DFT-r2SCAN gives Ca6SnSe2S6 (Fm-3m) an electron band mass of 0.38 mₑ.
DFT (LDA) gives B2Cl3I3 (P-6) (remark: doubtful: it relaxed to a cell whose proportions differ from the given one's by over 8%) an electron band mass of 1.92 mₑ.
TASK predicts that Ga2B4As3Sb3 (P3m1) has an electron band mass of 0.15 mₑ.
DFT-PBEsol predicts that Pb3Hg3SeTe5 (Pmm2, No. 25) has an electron band mass of 0.26 mₑ.